First-principles data

Calculations on a Si-on-Sn substitution (Si<sub>Sn</sub>) (site 5 of 5) in Sn<sub>5</sub>Ge<sub>8</sub>C (space group Cm, no. 8) (1 in 15) with AM05 yield a theoretical electronic gap between occupied and empty levels of 0.000 eV.

Calculations on a (010) film of IrAsTe (about 12 Å thick, with S for the outermost Te) with HISS yield an electron affinity of 4.4 eV.

Calculations on the (010) surface plane of NiSn<sub>2</sub> (space group Pnma, no. 62) (6.0 Å film) with r²SCAN+rVV10 yield a work function of 4.3 eV.

Calculations on YSc2N (space group R-3m) with PBEsol yield an elastic stiffness coefficient c<sub>13</sub> of 27.63 GPa, an elastic stiffness coefficient c<sub>33</sub> of 135.9 GPa, an elastic stiffness coefficient c<sub>44</sub> of 20.78 GPa, an isotropic Poisson ratio (VRH) of 0.286, a polycrystalline longitudinal sound velocity of 5.439 km/s and a v<sub>t</sub> (polycrystal) of 2.978 km/s.